DFT results

When Al on Ge's site next to Si on Ge's site in rutile GeO2 (P42/mnm) (charge 0, spin 1/2, about Cs symmetry, nucleus: O with 1 Si at 1.78 Å and 2 Ge at 1.89 to 1.95 Å, 2.54 Å from the atom with the most spin, mean of 2 alike) is calculated with HSE06, the ¹⁷O principal hyperfine coupling constant (smallest in magnitude) is 2.24 MHz, the oxygen-17 hyperfine interaction tensor eigenvalue with the middle absolute value is 2.39 MHz, the ¹⁷O principal hyperfine coupling constant (largest in magnitude) is -14.2 MHz and the A_iso^core(¹⁷O) is 4.34 MHz.